Calculated properties

formula & case & method & remark & ¹⁷O quadrupolar coupling constant C_Q [MHz] \\
\hline
non-crystalline InGaZnO$_4$ formed by cooling at 270 kelvin per picosecond & O atom (bonded to 1 In and 2 Ga; to 2 Ga without the defect; 2.81 Å from the defect) at an O vacancy holding one H (charge +1; as H on metal; the missing O was bonded to 1 In and 2 Ga; nearest metals Ga at 1.8 Å, Ga at 2.0 Å, In at 2.5 Å, In at 3.2 Å and Zn at 3.2 Å) & LAK on r2SCAN geometries & such values missed their lab check; a learned potential made the glass; includes a lasting rearrangement of the glass & 5.00 \\